formula & symmetry & system & method & remark & result \\
\hline
elementary step CH3CH(CH3)CH3* → CH3CH(CH2)CH3* + H* at the Al/Sc-terminated (111) surface of Al3Sc & - & - & rev-vdW-DF2 & not checked against measurements & reaction energy (each species adsorbed separately) 0.15 eV \\
Ti(NH)I3* + H* -> Ti(NH)I2* + HI* on N/Ti-terminated TiN (100) & - & - & RPBE//rev-vdW-DF2 & this method puts whole depositions too far uphill & reaction energy (each species adsorbed separately) 1.32 eV \\
an isolated pair of neutral Ta and Os atoms & - & lowest electronic state found, spin-unrestricted & scalar-relativistic r2SCAN & spin-contaminated, so the true ground state's may differ & net number of unpaired spins (0.6 Å apart) 1; net number of unpaired spins (1 Å apart) 1; net number of unpaired spins (1.1 Å apart) 1 \\
alpha-aluminum(III) oxide & - & substitutional iron on the aluminum site (Fe_Al), charge -1, spin 2, about C1 symmetry, nucleus: Al with 6 O at 1.82 to 1.99 Å, 3.16 Å from the atom with the most spin & HSE06 & the isotropic part lacks core polarization & principal ²⁷Al hyperfine value (smallest in size) 0.81 MHz; principal ²⁷Al hyperfine value (middle in size) 1.00 MHz; principal ²⁷Al hyperfine value (largest in size) 2.87 MHz \\
Ge(100)-(2×1) with coadsorbed OH and H (one pair per dimer, all OH along one edge of the dimer row) & - & band of the Ge-O stretch of O bonded to Ge and Mo (mixed with the skeletal bend at Mo bonded to Cl and three O; one mode per cell) at the reacting site after the step O-H* + MoO2Cl2 → O-MoO2Cl* + HCl, 1.3 nm² per periodic cell & r2SCAN+rVV10 & the product may have lower forms & mean length of the stretching bonds 1.838 Å; Cartesian force constant between the bond's two atoms (along the bond) 11.9 eV/Å²; share of the named motion in the band 44 % \\
the 180° domain wall on (10-10) in wurtzite CuI & - & the zigzag inversion boundary IDB*, at -3% biaxial strain across the polar axis & r2SCAN & not checked against measurements & change in polarization across the wall 57.2 μC/cm² \\
InGaZnO4 & P2/m & Co on Ga's site, Ga and Zn ordered in rows, charge +1, spin 3/2, about Cs symmetry, nucleus: O with 1 Co at 1.84 Å and 3 In at 2.31 to 2.32 Å, 1.84 Å from the atom with the most spin & HSE06 & the ground state is unsure & principal ¹⁷O hyperfine value (smallest in size) 8.57 MHz; principal ¹⁷O hyperfine value (middle in size) -9.29 MHz; principal ¹⁷O hyperfine value (largest in size) -17.4 MHz; core-polarization part of the isotropic ¹⁷O hyperfine coupling -2.65 MHz \\
H-covered Si(001)-2×1, strained by +1.5% in its plane & - & reaction Si2H6(g) + H* → SiH3* + SiH4(g) (exchange with a surface group; the molecule's Si atom gives one of its own H atoms to the leaving group, and takes the surface's) at a surface Si atom, 2.44 nm² cell & r2SCAN+rVV10 & not checked against measurements & activation barrier (from the adsorbed state) 1.88 eV; transition-state energy (relative to the separated reactants) 1.53 eV; reverse barrier (from an intermediate) 1.97 eV; overall barrier (largest rise from any state to a later one, desorption included) 1.88 eV \\
gaseous Ge(NH2)3 & - & name: triamidogermanium & ωB97M-V//ωB97X-D3(BJ) & - & change in the cation's energy on relaxing from the neutral's geometry -1.31 eV; change in the anion's energy on relaxing from the neutral's geometry -0.69 eV \\
pristine RuAl(110) & - & Ru atom (bonded to 7 C, and to 2 Al of the surface) of intact adsorbed tricarbonyl(1,3-cyclohexadiene)ruthenium, at a coverage of 1.00/nm² & RPBE ΔSCF on r2SCAN+rVV10 geometries & its lab check passed, but had no case like this; its calibration, in a metal, may not carry over; less sure for a transition metal in a compound & core-level Ru 3d5/2 binding energy (from the Fermi level, calibrated to one measured line) 280.28 eV \\
Si–O bond cleavage by aqueous HF2⁻ in the low-k organosilicate cluster model Si(CH3)2(OH)-OSiH3 & - & associative pathway, 3 additional explicit waters, etchant concentration 1 mol/L & ωB97M-V/SMD//B3LYP-D4 & this method missed its lab check & Gibbs energy of the reactant complex relative to the separated reactants (25 °C) 18.3 kJ/mol; Gibbs energy of the first transition state relative to the separated reactants (Si-F forms, 25 °C) 70.0 kJ/mol; Gibbs energy of the intermediate relative to the separated reactants (adduct, 25 °C) 61.0 kJ/mol; Gibbs energy of the second transition state relative to the separated reactants (Si-O breaks and H transfer, 25 °C) 61.3 kJ/mol; Gibbs energy of the product complex relative to the separated reactants (25 °C) 18.1 kJ/mol \\
4H-carborundum & #186 & substitutional palladium on the silicon site (Pd_Si), lowest-energy configuration for each charge state & DD-r2SCAN & not checked against measurements & transition level above valence band (0/-1) 1.68 eV; pressure coefficient of the transition level's height above the valence band (0/-1) 7 meV/GPa; pressure coefficient of the transition level's depth below the conduction band (0/-1) -4 meV/GPa \\